Calculated properties

compound, symmetry, system, functional, remark, electron affinity χ [eV]
CdGa4Sb4S, R3m, "(11-20) surface, 6.4 Å film", DFT-HSE06, -, 4.3
Li2KSb, -, "slab model of the (010) surface, ≈14-Å-thick layer with the outermost Li substituted by In, indices in the ordered crystal's lattice basis", TM, -, 3.4
BeZn3Se4, I-42m, "(100) surface, 13.8 Å film", DFT-PBEsol, -, 5.0
InScSe2, "R-3m, #166", "(11-20) surface plane, 3.9 Å thin film", TASK, -, 2.9
Tl5LaTe4, "C2/m, #12", "(100) surface plane, 9.9 Å thin film", DFT-PBEsol, -, 3.0
BiTlNaRb, "R3m, #160", "(11-20) surface plane, 7.9 Å thin film", DFT-r2SCAN, -, 2.5
HfPt2S6, R-3, "sheet, 2 layers", r2SCAN+D3(BJ), -, 4.8
cobaltite (CoAsS), -, "(010) surface plane, 5.5 Å thin film", DFT-HSE06, -, 4.4
Sn2Pb2MgSe5, "Imm2, #44", "(010) surface plane, 12.0 Å thin film", HSEsol, -, 3.5
TiZnO3, "P-1, #2", "(001) surface plane, 10.0 Å thin film", optB86b-vdW, -, 4.4
Mo2TiS3Se3, "Cm, #8", "two-dimensional (2D) nanosheet, 1L", r2SCAN+rVV10, doubtful, 5.6
ZnCd2S3, "Pmn21, #31", "(010) surface plane, 12.1 Å thin film", DFT-PBEsol, -, 4.3
LaBrI2, "Cmcm, #63", "two-dimensional (2D) nanosheet, 1L", r2SCAN+D3(BJ), -, 3.7
SrRbCl3, "Pnma, #62", "(100) surface plane, 7.9 Å thin film", DFT-PBEsol, -, 2.1
LuPO4, I41/a, "(001) surface, 5.5 Å film", r2SCAN+rVV10, -, 2.2
BeRbCl3, "Cmc21, #36", "(010) surface plane, 13.7 Å thin film", HSE12s, -, 1.4
CaTiF6, Fm-3m, "(001) surface, 4.1 Å film", SOGGA, -, 4.2
ScAgSe2, P-3m1, "(10-10) surface, 6.7 Å film", MVS, -, 4.1
ordered Cs0.2Rb0.8I, "R-3m, #166", "(11-20) surface plane, 7.8 Å thin film", DFT-PBEsol, -, 1.8
ordered SnS1.5Te0.5, "Pmc21, #26", "two-dimensional (2D) nanosheet, 1L", r2SCAN+D3(BJ), doubtful, 5.6
Sb6Se2Te7, "Cm, #8", "two-dimensional (2D) nanosheet, 2-layer stack", DFT (LDA), doubtful, 4.4
La5P4As, Immm, "(100) surface, 8.5 Å film", DFT-HSE06, -, 3.0
AlPSiS, "P3m1, #156", "two-dimensional (2D) nanosheet, 2-layer stack", HSE06+D3, doubtful, 5.1
SnVS4, "C2/m, #12", "two-dimensional (2D) nanosheet, 1L", HISS, doubtful, 6.2